{"formula": "BeAl2S4", "sg": "Fd-3m", "case": "hydrogen interstitial (H_i)", "xc": "the study of a defect (r²SCAN, against HSE06's band edges)", "formation energy of the defect with the Fermi level at mid-gap, under growth conditions that favour it [eV]": 1.77}
{"formula": "Li2MgO2", "sg": "P-3m1", "case": "O vacancy", "xc": "the study of a defect (r²SCAN, against HSE06's band edges)", "formation energy of the defect with the Fermi level at mid-gap, under growth conditions that favour it [eV]": 1.00}
{"formula": "yellow thallium iodide", "case": "tellurium on the iodine site (Te_I)", "xc": "the study of a defect (r²SCAN+rVV10, against HSE06's band edges, with one trapped carrier's self-interaction removed)", "formation energy of the defect with the Fermi level at mid-gap, under growth conditions that favour it [eV]": 0.32}
{"formula": "YAlS3", "sg": "Pnma", "case": "phosphorus on the sulfur site (P_S)", "xc": "the study of a defect (r²SCAN+rVV10, against HSE06's band edges)", "formation energy of the defect with the Fermi level at mid-gap, under growth conditions that favour it [eV]": 1.16}
{"formula": "CdRh2S4", "sg": "Fd-3m", "case": "hydrogen interstitial (H_i)", "xc": "the study of a defect (r²SCAN, against HSE06's band edges)", "formation energy of the defect with the Fermi level at mid-gap, under growth conditions that favour it [eV]": 1.63}
{"formula": "TlSn2I5", "sg": "I4/mcm", "case": "indium on the tin site (In_Sn)", "xc": "the study of a defect (r²SCAN+rVV10, against HSE06's band edges)", "formation energy of the defect with the Fermi level at mid-gap, under growth conditions that favour it [eV]": 0.40, "hν_max of the emission band [eV]": 0.52}
{"formula": "rhombohedral CsGeCl3", "sg": "R3m", "case": "S on Cl's site", "xc": "the study of a defect (r²SCAN+rVV10, against HSE06's band edges)", "formation energy of the defect with the Fermi level at mid-gap, under growth conditions that favour it [eV]": -0.23}
{"formula": "ZnPtV2O8", "sg": "C2/m", "case": "nitrogen on the oxygen site (N_O)", "xc": "the study of a defect (r²SCAN, against HSE06's band edges)", "formation energy of the defect with the Fermi level at mid-gap, under growth conditions that favour it [eV]": 4.47, "acceptor-related photoluminescence band maximum ħω_max [eV]": 1.22, "classical barrier for nonradiative carrier capture [eV]": 0.75}
{"formula": "La2O2Te", "sg": "I4/mmm", "case": "Sr on La's site", "xc": "the study of a defect (r²SCAN, against HSE06's band edges)", "formation energy of the defect with the Fermi level at mid-gap, under growth conditions that favour it [eV]": -0.82}
{"formula": "tantalum oxyphosphate (TaO(PO4))", "sg": "C2/c", "case": "hydrogen interstitial (H_i)", "xc": "the study of a defect (r²SCAN, against HSE06's band edges, with one trapped carrier's self-interaction removed)", "formation energy of the defect with the Fermi level at mid-gap, under growth conditions that favour it [eV]": -0.72}
{"formula": "calcium antimonide (Ca3Sb2)", "sg": "Pnma", "case": "hydrogen interstitial (H_i)", "xc": "the study of a defect (r²SCAN, against HSE06's band edges, with one trapped carrier's self-interaction removed)", "formation energy of the defect with the Fermi level at mid-gap, under growth conditions that favour it [eV]": 0.48}
{"formula": "anorpiment (arsenic trisulfide)", "sg": "P-1", "case": "hydrogen interstitial (H_i)", "xc": "the study of a defect (r²SCAN+rVV10, against HSE06's band edges)", "formation energy of the defect with the Fermi level at mid-gap, under growth conditions that favour it [eV]": 1.54}